Simulation summary

Compound	Space group	Case	Theory	Remark	Result	expt.
ordered Mg0.25Zn0.75Se	#215	Hf replacing Zn, ordered phase of the alloy	HSE06	-	zero phonon line (hole capture at charge +1) 1.84 eV; relaxation energy (hole capture at charge +1) 0.34 eV; mean phonon energy (hole capture at charge +1) 26 meV; lower bound on the Huang Rhys factor (hole capture at charge +1) 12.9; classical barrier to nonradiative capture (hole capture at charge +1) 1.64 eV; emission peak if radiative (hole capture at charge +1) 1.50 eV	-
Si(100)-(2×1), with one H on each dimer atom	-	band of the C-C stretch of CH3 bonded to C (mixed with the rock of CH3 bonded to C; the higher in wavenumber of 2 such; one mode per cell) at the reacting site after the step Si-H* + Ru(EtCp)(dmpd) → Si-Ru(EtCp)* + Hdmpd (dmpd = 2,4-dimethylpentadienyl), 1.2 nm² cell	r2SCAN+rVV10	the product may have lower forms	mean length of the stretching bonds 1.522 Å; Cartesian force constant between the bond's two atoms (along the bond) 18.6 eV/Å²; share of the named motion in the band 32 %	-
amorphous InZnO_x (In/Zn = 2/1)	-	Zn atom (bonded to 4 O; 3.02 Å from the defect) at an O vacancy (charge +2; the missing O was bonded to 2 In and 1 Zn; nearest metals In at 2.1 Å, Zn at 2.4 Å, In at 3.0 Å, Zn at 3.0 Å and In at 3.2 Å)	LAK on r2SCAN geometries	such values missed their lab check; a learned potential made the glass; includes a lasting rearrangement of the glass	quadrupole coupling C_Q of ⁶⁷Zn 27.1 MHz	-
Ge (germanium)	#227	Mn dopant on the Ge lattice site at the Shockley partial with 90° between its line and Burgers vector, Burgers vector 1/6⟨112⟩, line along ⟨110⟩, glide plane (111), core structure: glide set, with the double-period reconstruction, one defect per 16.1 Å of line	HSE06 on r2SCAN geometries	not checked against measurements; an electronic state is unsure	most stable charge state (at the core, Fermi level at mid-gap) -1 e; most stable charge state (in the bulk, Fermi level at mid-gap) -2 e; transition level above the bulk valence band (+1/0, in the bulk) 0.00 eV; transition level above the bulk valence band (0/-1, in the bulk) 0.16 eV; transition level above the bulk valence band (-1/-2, in the bulk) 0.33 eV	-
α-cristobalite SiO2(101) with 4.9 single silanols per nm²	-	band of the O-H stretch of weakly hydrogen-bonded OH bonded to Si (the higher in wavenumber of 2 such; one mode per cell) at the reacting site before the step Ga-O-H* + HfCl4 → Ga-O-HfCl3* + HCl (earlier: GaMe3 binds at O-H and loses Me as CH4, then H2O replaces the grafted group's Me with OH, releasing CH4 (twice)), 1.6 nm² cell	r2SCAN+rVV10	not checked against measurements	infrared intensity (per cell, field normal to the surface) 3.0 km/mol	-
In3AlAs4	P-43m	Pb on Al's site, an ordered alloy	DD-RSH-CAM	this charge state isn't settled	distance from the Pb atom to its nearest neighbour, As (charge +1) 2.69 Å; displacement of the Pb atom from the lattice site (charge +1) 0.01 Å	-
bare molybdenum (110) substrate	-	band of the bend of SiH bonded to four Mo (the lower in wavenumber of 2 such; one mode per cell) at the reacting site after the step SiH3* → SiH2* + H* (earlier: SiH4 dissociates at its bond to H), in-plane cell area of 1.1 nm²	r2SCAN+rVV10	such values missed their lab check in r2SCAN+rVV10; the product may have lower forms	harmonic wavenumber 464 cm-1; harmonic wavenumber with D in place of H 337 cm-1	-
low-density non-crystalline InGaZnO4 (mass density 5.53 g/cm³)	-	Ga atom (bonded to 4 O; 3.80 Å from the defect) at interstitial H (charge +1; as a hydroxyl; nearest metals In at 2.5 Å, In at 2.6 Å, Ga at 2.9 Å, In at 3.2 Å and In at 3.5 Å)	r²SCAN	not checked against measurements; a learned potential made the glass; without the cell's charged background, about 0.2 eV higher per unit of positive charge; with the core hole its sign may differ	initial-state Ga 1s binding-energy shift (relative to its element's mean in the defect-free film) 0.15 eV; initial-state Ga 1s binding-energy shift (relative to the same atom without the defect) 0.00 eV	-
RuSi (ruthenium monosilicide)	#221	vacancy-assisted W migration, substitutional on the Ru site, paired with V_Ru	PBEsol on r2SCAN geometries	not checked against measurements; activation energies built on it missed their lab check	migration barrier (in all three dimensions) 3.60 eV; top of the highest hop in which the guest moves (above the lowest guest-vacancy pair) 3.60 eV	-
reactant complex of the gas-phase abstraction Si(CH3)3(N(CH3)2) + Cl → Si(CH2)(CH3)2(N(CH3)2) + HCl	-	doublet state	PBE0-D3(BJ)//ωB97X-D3(BJ)	not checked against measurements	enthalpy at 298 K relative to the separated reactants -108.9 kJ/mol	-
β-Si3N4(0001) terminated with 6.0 OH and 6.0 NH per nm², at an adsorbed HF coverage of 4.0 per nm²	-	surface area of 1.50 nm² per cell	HSE06//r2SCAN+rVV10	a rebuilt layer, which a real surface needn't reach; the starting surface has a lower form	highest occupied level of the slab's upper half (relative to vacuum) -6.67 eV; lowest unoccupied level of the slab's upper half (relative to vacuum) -1.00 eV	-
zinc-blende GaP	F-43m	Ag on Ga's site	DD-RSH-CAM	-	emission width at 300 K (electron capture at charge -1) 0.22 eV	-
MgO	Fm-3m	Ga on Mg's site next to Sc on Mg's site, charge +1, spin 1/2, about C2v symmetry, nucleus: Mg with 6 O at 2.02 to 2.15 Å, 4.38 Å from the atom with the most spin, mean of 2 alike	PBEsol on HSE06 geometries	this charge is never the stable one	quadrupole coupling eQVzz/h of ²⁵Mg -4.86 MHz; net spin on the atom (in its Voronoi cell) 0.010 electrons	-
SiH2I2* on Ni–Si-terminated NiSi(111) with 1.9 preadsorbed Cp groups per nm²	-	in-plane cell area 1.54 nm²	rev-vdW-DF2	this method missed its lab check on clean surfaces; an adsorbed state may be short-lived	adsorption energy (negative if bound) -0.62 eV	-
ring opening of adsorbed cyclo[C(O)CCHCHCCCH2CH2] to CHCHCC(O)CH2CH2CC* on Ir(100)	-	-	rev-vdW-DF2	this method missed its lab check	activation barrier from the adsorbed reactant 0.89 eV	-
amorphous Al2O3 on amorphous InGaZnO4	-	O atom (bonded to 1 Ga at 1.89 Å, 2 Zn at 2.05 to 2.06 Å and 1 In at 2.29 Å; 2.5 Å from the defect's centre; 5.7 Å into the amorphous InGaZnO4 from the other interface) at an O vacancy (charge 0; 6.4 Å into the amorphous InGaZnO4 from the interface) in a stack	r2SCAN ΔSCF on HSE06 geometries	atoms' shifts narrowly missed their lab check; one small model of the interface	core-level O 1s binding-energy shift (relative to the same atom without the defect) 0.24 eV	-
C-type (bixbyite) Y2O3(111) without adsorbates	-	Cl atom (bonded to 3 Y of the surface) of reacted SiMe3Cl (split into C3H9Si (on O and Y) and Cl (on Y)), at a coverage of 0.52/nm²	r2SCAN ΔSCF on r2SCAN+rVV10 geometries	not checked against measurements; other products may be lower	core-level Cl 2p3/2 binding-energy shift (relative to Cl bonded to Si in gaseous SiMe3Cl) -2.11 eV; initial-state part of the Cl 2p3/2 shift (relative to Cl bonded to Si in gaseous SiMe3Cl) -0.74 eV; final-state (screening) part of the Cl 2p3/2 shift (relative to Cl bonded to Si in gaseous SiMe3Cl) -1.37 eV	-
amorphous Al2O3 with 7.2 OH groups/nm²	-	Cl atom (bonded to Nb; one of 5 alike) of intact adsorbed NbCl5, at a coverage of 0.90/nm²	HSE06 ΔSCF on r2SCAN+rVV10 geometries	not checked against measurements; one small patch, and a learned potential made the glass; the surface is metastable, as it has a lower form	core-level Cl 2p3/2 binding-energy shift (relative to Cl bonded to Nb in gaseous NbCl5, a mean over 5 such atoms) -1.74 eV	-
bare In0.5Ga0.5As (110) substrate	-	N atom (bonded to 3 H, and to Ga of the surface) of intact adsorbed NH3, at a coverage of 0.69/nm²	r2SCAN ΔSCF on r2SCAN+rVV10 geometries	not checked against measurements; the alloy is an ordered stand-in	core-level N 1s binding-energy shift (relative to N bonded to 3 H in gaseous NH3) -0.20 eV; initial-state part of the N 1s shift (relative to N bonded to 3 H in gaseous NH3) 2.78 eV; final-state (screening) part of the N 1s shift (relative to N bonded to 3 H in gaseous NH3) -2.98 eV	-
HfO2	Pca21	Al on Hf's site next to interstitial H, charge -1, spin 1/2, about C1 symmetry	PBEsol on HSE06 geometries	this charge is never the stable one; the electron may be partly the host's own	net spin on all the Al atoms 0.00 electrons; net spin on all the H atoms 0.01 electrons; net spin on all the Hf atoms 0.63 electrons; net spin on all the O atoms 0.36 electrons	-
Sn-O bond-breaking step in wet etching of SnO2 (modeled by the Sn(OH)3-OSn(OH)3 cluster) by liquid water	-	hydrolysis in pure water, 4 additional explicit water molecules	r2SCAN-D4/SMD//B3LYP-D4	this method missed its lab check; the change with temperature is unreliable; the metal has fewer neighbors than in many solids, so may react far more easily than its film; the metal may hold too few waters; ωB97M-V's barriers on metals are below measured ones; forms with a further bridge, which can be much lower, were left out	log10 of the Eyring rate per bond in s⁻¹ (80 °C, in pure water) 7.1; log10 of the Eyring rate per bond in s⁻¹ (160 °C, in pure water) 8.2	-
clean anatase TiO2(001)	-	etch step *TiCl + HCl(g) → *TiCl-Cl + H (on 1 O) (HCl splitting its H-Cl bond; once the site has reacted with 1 HCl), surface area of 1.28 nm² per cell	rev-vdW-DF2//r2SCAN+rVV10	not checked against measurements; the surface is metastable, as it has a lower form	adsorption energy before reaction (negative if bound) -0.28 eV	-
(11-20) 4H-SiC with a nitrided SiO2 dielectric	-	Si atom (bonded to 1 H at 1.49 Å and 4 O at 1.67 to 1.75 Å; bonded to the added H; 3.5 Å into the amorphous SiO2 from the interface) at interstitial H (charge -1; 3.5 Å into the amorphous SiO2 from the interface) in a stack	r2SCAN ΔSCF on HSE06 geometries	atoms' shifts narrowly missed their lab check; one small model of the interface; the frozen core made Si's shifts 12% too large in test molecules; includes this model's interface dipole	core-level Si 2p binding-energy shift (relative to the mean line inside the 4H-SiC without the defect) 0.69 eV	-
Co (cobalt metal)	#194	(0001)-oriented surface, unreconstructed surface	LDA on rescaled PBEsol geometries	not checked against measurements	surface energy 2.8 J/m2	Co (phase not stated): mean surface energy = 2.282 J/m² (high temperature, printed temperature unit doubtful)